Calculated properties

tetragonal CaTaNO₂ [I4/mcm]
functional: r2SCAN+D3(BJ)
formation enthalpy: -2.68 eV atom⁻¹